Computed values

Calculations on a surface O atom (bonded to Si, and to Si of the adsorbate; accepting an H bond from O; 0.4 Å below the adsorbate-free surface's top heavy atom) beside the adsorbed product of the step O-SiPh(OMe)2* + H2O → O-SiPh(OH)(OMe)* + MeOH (earlier: SiPh(OMe)3 binds at O-H and loses OMe as MeOH) on am-SiO$_{2}$ with a surface OH concentration of 4.1 per nm² (adsorbate coverage of 0.69 per nm²) with r2SCAN+rVV10 (remark: one small patch, and a learned potential made the glass; the surface is metastable, as it has a lower form; the product may have lower forms) yield a r(O-Si) of 1.63 Å, a d(O–Si_ads) of 1.65 Å and a H-to-acceptor distance in the hydrogen bond received from oxygen of 1.99 Å.